Calculations on Ti solute at the Σ5 (210)[001] STGB in bcc Mo (on Mo sites, solute coverage 1.13 atoms/nm²) with LAK + Landauer transport (remark: the same calculation in r2SCAN missed its lab check on pure metals' clean boundaries; the solute hardly binds there; the solute's site lies off the boundary plane; may not be converged) yield an excess specific resistance relative to the clean boundary of 0.038 fΩ m², a resistance-area product of 1.03 fΩ m², an average probability of electron reflection of 54.6 % and an areal Landauer conductance of 0.5302 ×10¹⁵ S/m².
With LAK + Landauer transport, we obtain for interstitial N at an asymmetric Σ75 (3 4̄ 0)/(2 1̄1 10) GB in fcc Cu, 52.2° (MLFF-screened site, rank 3 out of 90 counting from the most stable, areal solute concentration 1.04 atoms/nm²) (remark: the same calculation in r2SCAN missed its lab check on pure metals' clean boundaries; may depend on the cell's size; may not be converged) an excess specific resistance relative to the clean boundary of 0.1 fΩ m², a resistance-area product of 0.301 fΩ m², an average probability of electron reflection of 26.0 % and an areal Landauer conductance of 0.8630 ×10¹⁵ S/m².